Simulation summary

| compound | symmetry | system | functional | density of states within about 0.2 eV of the Fermi level [states/eV per atom] | mean Fermi velocity [10⁵ m/s] |
|---|---|---|---|---|---|
| MoN2Nb | P-3m1 | +2% biaxial strain in the (10-10) plane | LAK | 0.394 | 5.908 |